Formula, Space group, System, Theory, Remark, Substitution energy [eV]
tetragonal intermetallic Ru2PtNiAl4, "P4/mmm, tetragonal", "Cu(Ni), substituted fraction x = 1/4", DFT (PBEsol), doubtful, 0.69
orthorhombic strontium calcium oxide Sr3CaO4, "Cmmm, orthorhombic", "S(O) (next to 2 Ca and 4 Sr), substituted fraction x = 1/16", MACE-MPA-0+D3(BJ) (machine-learned potential), -, 2.47